Computed values

Calculations on face-centered cubic ruthenium metal (under biaxial strain of -1% in the (111) plane) with EAM (force field) yield an elastic strain energy of 6.141 meV atom⁻¹ and a direction-averaged in-plane stress σ_ip (positive for tension) of -6.415 GPa.